HSE06 hybrid DFT gives Ga substituting for Zn in ZnBF5 [C2/c] (1 in 4) a theoretical widest band gap in the vicinity of the Fermi level of 4.364 eV, a theoretical gap between the highest occupied and lowest unoccupied levels of 1.758 eV, a M_tot per cell of 1 μ_B and a maximum local spin moment of 0.297 μ_B.

HSE06 hybrid DFT predicts that a neutral Rb vacancy in CsRbTl2I4 [P2/m] (32-atom cell) has a theoretical widest band gap in the vicinity of the Fermi level of 3.663 eV and a theoretical gap between the highest occupied and lowest unoccupied levels of 0.000 eV.

HSE06 hybrid DFT predicts that a neutral Tl-on-Br antisite in AsBr₆CdTl [#149] (27-atom host supercell) (remark: doubtful) has a theoretical widest band gap in the vicinity of the Fermi level of 1.770 eV.

HSE06 hybrid DFT gives Mg replacing Mn in CsMnTe₂ [#2] (on 1 of 8 sublattice sites) a theoretical widest band gap in the vicinity of the Fermi level of 0.707 eV, a theoretical gap between the highest occupied and lowest unoccupied levels of 0.000 eV, a M_tot per cell of 3 μ_B and a maximum local spin moment of 4.212 μ_B.